Computed values

- aqueous reaction CH3C(O)OOH + H15FSi10 (SMILES F[Si]12[SiH2][SiH]3[SiH2][SiH]([SiH2][SiH]([SiH2]3)[SiH2]1)[SiH2]2) → CH3COOH + H15FOSi10 (SMILES F[Si]12O[SiH2][SiH]3[SiH2][SiH]([SiH2][SiH]([SiH2]3)[SiH2]1)[SiH2]2), solutes in molecular (undissociated) form, 1 M in pure water, implicit solvation only: DLPNO-CCSD(T)/CBS//B3LYP-D4 plus ωB97M-V/SMD solvation (remark: checked against only a few measurements) ΔG_rxn at 25 °C -506.5 kJ mol⁻¹
- reaction H2O + SiH4 → SiH3(OH) + H2 in aqueous solution, solutes in molecular (undissociated) form, 1 M in pure water, implicit solvation only: r²SCAN-D4/SMD//B3LYP-D4 (remark: checked against only a few measurements) ΔG_rxn at 25 °C -58.9 kJ mol⁻¹
- reaction S(O)2(OH)(OOH) + GeH2(GeH3)2 → H2SO4 + GeH(OH)(GeH3)2 in aqueous solution, solutes in molecular (undissociated) form, 1 M in pure water, implicit solvation only: r²SCAN-D4/SMD//B3LYP-D4 (remark: checked against only a few measurements) ΔG_rxn at 25 °C -362.7 kJ mol⁻¹
- reaction of SiF3(OS(O)2(OH)) with H3PO4 in water to give SiF3(OP(O)(OH)2) and H2SO4, solutes in molecular (undissociated) form, 1 M in pure water, implicit solvation only: r²SCAN-D4/SMD//B3LYP-D4 (remark: checked against only a few measurements) ΔG_rxn at 25 °C -24.3 kJ mol⁻¹
- the aqueous reaction H2O + Si(OH)(SiH3)3 → Si(OH)2(SiH3)2 + SiH4, undissociated molecules at 1 mol/L in pure water, no explicit solvent: r²SCAN-D4/SMD//B3LYP-D4 (remark: checked against only a few measurements) ΔG_rxn at 25 °C -91.1 kJ mol⁻¹
- aqueous reaction CH3C(O)OOH + SiF3(Si(SiH3)3) → CH3COOH + SiF3(OSi(SiH3)3), solutes in molecular (undissociated) form, 1 M in pure water, implicit solvation only: r²SCAN-D4/SMD//B3LYP-D4 (remark: checked against only a few measurements) ΔG_rxn at 25 °C -482.8 kJ mol⁻¹
- the aqueous reaction HF + SiF3(OSi(OSiH3)3) → SiF4 + Si(OH)(OSiH3)3, undissociated molecules at 1 mol/L in pure water, no explicit solvent: PBE0-D3(BJ)/SMD//B3LYP-D4 (remark: checked against only a few measurements; the continuum hydrates HF too weakly) ΔG_rxn at 25 °C -14.3 kJ mol⁻¹
- reaction of Si(OH)3(N(SiH3)2) with H2SO4 in water to give Si(OH)3(OS(O)2(OH)) and SiH3(NHSiH3), solutes in molecular (undissociated) form, 1 M in pure water, implicit solvation only: ωB97M-V/C-PCM//B3LYP-D4 (remark: checked against only a few measurements) ΔG_rxn at 25 °C -27.7 kJ mol⁻¹